{"compound": "CsRbSc₆In₆(NO₂)₂F₄₀", "space_group": "Pm, No. 6", "method": "DFT-HSE06", "calculated energy band gap [eV]": 5.01}
{"compound": "delta-WO₃ (1 0 0) surface", "method": "DFT-r2SCAN", "surface energy [J/m^2]": 1.00}
{"compound": "Bi₂InO₂SeSCl", "space_group": "I4mm, No. 107", "method": "r2SCAN+rVV10", "B0 [GPa]": 80}
{"compound": "Hg₃Bi₂P₄", "space_group": "P1̄, No. 2", "method": "r2SCAN+rVV10", "cell volume per atom [Å^3/atom]": 25.3}
{"compound": "AlNbMoO₇", "space_group": "C2/m, No. 12", "method": "r2SCAN+rVV10", "crystallographic density Dx [g/cm^3]": 4.22, "energy above the lowest-energy combination of other phases [meV/atom]": 78, "E_coh [eV per atom]": 6.29}
{"compound": "Sr₂C₃", "space_group": "C2/m, No. 12", "method": "DFT-r2SCAN", "calculated energy band gap [eV]": 1.17}
{"compound": "AlSi₄C₄N", "space_group": "P3m1, No. 156", "method": "diffusion Monte Carlo on cohesion (with LDA's fixed nodes)", "diffusion Monte Carlo cohesive energy [eV per atom]": 6.34}
{"compound": "MnFeB", "space_group": "Cmcm, No. 63", "method": "DFT-r2SCAN", "crystallographic density Dx [g/cm^3]": 6.88, "energy above the lowest-energy combination of other phases [meV/atom]": 53, "E_coh [eV per atom]": 4.95, "DOS at EF [per eV per atom]": 0.23}
{"compound": "Na₂AgCr₂O₈", "space_group": "P1̄, No. 2", "method": "r2SCAN+U", "G-modulus [GPa]": 19, "elastic modulus [GPa]": 49}
{"compound": "AgCo(SeO₃)₂", "space_group": "P2₁/c, No. 14", "method": "DFT-HSE06", "calculated energy band gap [eV]": 2.06}
{"compound": "Cu₃Te₄Cl₄", "space_group": "Cmce, No. 64", "method": "DFT-HSE06", "calculated minimum direct band gap [eV]": 1.11, "calculated SOC-corrected band gap [eV]": 1.10}
{"compound": "Ti6MnC6N", "space_group": "R-3", "method": "DFT-r2SCAN", "formation enthalpy [eV per atom]": -0.96}
{"compound": "K3LiGe2Si2", "space_group": "Pnma", "method": "DFT-HSE06", "calculated minimum direct band gap [eV]": 1.79, "calculated SOC-corrected band gap [eV]": 1.79}
{"compound": "AgCuSe3", "space_group": "C2/c", "method": "DFT-r2SCAN", "formation enthalpy [eV per atom]": -0.02}
{"compound": "LaNbSn₂", "space_group": "Cmcm, No. 63", "method": "DFT-r2SCAN", "cell volume per atom [Å^3/atom]": 27.3}
{"compound": "antiperovskite Mn₃GaC", "system": "double counting: fixed, bands: r2scan, kelvin: 600", "method": "r2SCAN+DMFT at 600 K with a fixed double counting, paramagnetic", "paramagnetic DMFT band gap [eV]": 0.0, "largest PM-state long-lived site magnetic moment along one axis calculated with DMFT [μ_B]": 1.12, "largest equal-time local moment along one axis in DMFT [μ_B]": 2.19}
{"compound": "Ni₂Ir₂S₅", "space_group": "R3̄m, No. 166", "method": "r2SCAN+rVV10", "crystallographic density Dx [g/cm^3]": 7.58, "energy above the lowest-energy combination of other phases [meV/atom]": 38, "E_coh [eV per atom]": 4.96, "DOS at EF [per eV per atom]": 0.51}
{"compound": "Y₂PdAs₂", "space_group": "P6₃/mmc, No. 194", "method": "DFT-r2SCAN", "calculated energy band gap [eV]": 0.00}
{"compound": "Y₆O₈(O₂)", "space_group": "C2/m, No. 12", "method": "DFT-r2SCAN", "cell volume per atom [Å^3/atom]": 13.3}
{"compound": "Ga₂C", "space_group": "I4̄m2, No. 119", "method": "DFT-r2SCAN", "cell volume per atom [Å^3/atom]": 17.2}
{"compound": "La₂NiMnO₆", "space_group": "Cc, No. 9", "method": "r2SCAN+U", "crystallographic density Dx [g/cm^3]": 6.75, "energy above the lowest-energy combination of other phases [meV/atom]": 59}
{"compound": "Na7AgPd4Te7Se", "space_group": "Cm", "method": "DFT-r2SCAN", "B0 [GPa]": 30}
{"compound": "Ti₂MnFeRuCu", "space_group": "P4/nmm, No. 129", "method": "DFT-r2SCAN", "magnetic moment [Bohr magnetons per atom]": 0.09}
{"compound": "RuSbTe₄", "space_group": "P2₁/m, No. 11", "method": "r2SCAN+rVV10", "magnetic moment [Bohr magnetons per atom]": 0.00}